Calculated properties

Formula & Symmetry & Method & Bulk modulus B [GPa] \\
\hline
Mg7Nb & Fm-3m & DFT-PBE & 51 \\